Simulation summary

With DFT-PBEsol, we obtain for hexagonal RbLi4La (P6/mmm) (-3% uniaxial strain along [0001], other dimensions held) a mean distance to the nearest neighbour of 3.255 Å, a shortest distance from La to its first shell of neighbours of 3.382 Å and a longest distance from La to its first shell of neighbours of 3.382 Å.